Computed values

formula & symmetry & method & unscreened plasma energy of free electrons [eV] & least unscreened plasma energy over polarisations [eV] & lowest plasmon [eV] & sunlight absorbed by an opaque piece [%] & daylight through a 10 nm film [%] & width of hyperbolic range [eV] \\
\hline
Cs₃Bi₂ & C2/c & r2SCAN+rVV10 & 0.63 & 0.52 & 7.35 & 76 & 69 & 0.00 \\